Simulation summary

Task: estimate the PBEsol result for MgPd5Al2 (space group I4/mmm).
Answer: elastic constant C33 188.0 GPa, elastic constant C44 86.01 GPa, Poisson's ratio (Hill average) 0.330, longitudinal speed of sound in a polycrystal 5.164 km/s, transverse speed of sound in a polycrystal 2.601 km/s and elastic Debye temperature 356.1 K

Task: estimate the r2SCAN result for MgZnSe2 (space group P-6m2).
Answer: elastic constant C33 66.92 GPa, elastic constant C44 26.82 GPa, Poisson's ratio (Hill average) 0.345, longitudinal speed of sound in a polycrystal 4.333 km/s, transverse speed of sound in a polycrystal 2.108 km/s and elastic Debye temperature 246.2 K

Q: What does HSE06 give for RuPt4Zn (space group P4/mmm)?
A: The elastic constant C33 is 344.3 GPa, the elastic constant C44 is 110.8 GPa, the Poisson's ratio (Hill average) is 0.315, the longitudinal speed of sound in a polycrystal is 4.675 km/s, the transverse speed of sound in a polycrystal is 2.428 km/s and the elastic Debye temperature is 331.7 K.

Q: What does PBEsol give for TaCo3 (space group I4/mmm)?
A: The elastic constant C33 is 399.1 GPa, the elastic constant C44 is 171.4 GPa, the Poisson's ratio (Hill average) is 0.284, the longitudinal speed of sound in a polycrystal is 5.955 km/s, the transverse speed of sound in a polycrystal is 3.272 km/s and the elastic Debye temperature is 479.5 K.

Q: What does r2SCAN give for Y2Cu2O5 (space group P42/m)?
A: The elastic constant C33 is 384.6 GPa, the elastic constant C44 is 30.03 GPa, the Poisson's ratio (Hill average) is 0.352, the longitudinal speed of sound in a polycrystal is 6.201 km/s, the transverse speed of sound in a polycrystal is 2.967 km/s and the elastic Debye temperature is 436.3 K.

Task: estimate the r2SCAN result for Ti6CoAg (space group I4/mmm).
Answer: elastic constant C33 146.1 GPa, elastic constant C44 76.78 GPa, Poisson's ratio (Hill average) 0.329, longitudinal speed of sound in a polycrystal 5.806 km/s, transverse speed of sound in a polycrystal 2.931 km/s and elastic Debye temperature 388.6 K

Task: estimate the SG4 result for CaYPTe (space group R3m).
Answer: elastic constant C33 98.78 GPa, elastic constant C44 47.00 GPa, Poisson's ratio (Hill average) 0.230, longitudinal speed of sound in a polycrystal 4.978 km/s, transverse speed of sound in a polycrystal 2.947 km/s and elastic Debye temperature 327.1 K

Task: estimate the HSE06+D3 result for GaSCl (space group R3m).
Answer: elastic constant C33 21.14 GPa, elastic constant C44 3.85 GPa and Poisson's ratio (Hill average) 0.260

Q: What does PBEsol give for Cs5CoSO2 (space group P4/mmm)?
A: The elastic constant C33 is 47.91 GPa, the elastic constant C44 is 5.62 GPa, the Poisson's ratio (Hill average) is 0.338, the longitudinal speed of sound in a polycrystal is 2.780 km/s, the transverse speed of sound in a polycrystal is 1.375 km/s and the elastic Debye temperature is 141.6 K.

Q: What does HSE06 give for Sr3Ta2HfO9 (space group P-3m1)?
A: The elastic constant C33 is 269.4 GPa, the elastic constant C44 is 118.0 GPa, the Poisson's ratio (Hill average) is 0.312, the longitudinal speed of sound in a polycrystal is 6.197 km/s, the transverse speed of sound in a polycrystal is 3.241 km/s and the elastic Debye temperature is 455.2 K.

Task: estimate the HSE03 result for Nb3Ru4In (space group R-3m).
Answer: elastic constant C33 372.6 GPa, elastic constant C44 38.48 GPa, Poisson's ratio (Hill average) 0.387, longitudinal speed of sound in a polycrystal 5.477 km/s, transverse speed of sound in a polycrystal 2.350 km/s and elastic Debye temperature 316.0 K

Q: What does HSE06 give for Ba5AgZn4 (space group P4/mmm)?
A: The elastic constant C33 is 31.90 GPa, the elastic constant C44 is 14.99 GPa, the Poisson's ratio (Hill average) is 0.237, the longitudinal speed of sound in a polycrystal is 2.746 km/s, the transverse speed of sound in a polycrystal is 1.612 km/s and the elastic Debye temperature is 162.2 K.